## monoclinic BaTi₂F₁₀ (No. 15), Ta_Ti
r²SCAN with HSE06 band edges results
remark: further charges may be stable; Its formation energy is below zero at every Fermi level, so either the crystal takes up this defect in bulk, or a competing phase that would limit it isn't listed
emission bandwidth at 300 K for hole capture by a center of charge 0: 0.74 eV

## hexagonal Bi₃(TeO₆)(BO₃) (No. 173), Te_Bi
r²SCAN with HSE06 band edges results
emission bandwidth at 300 K for hole capture by a center of charge -3: 0.54 eV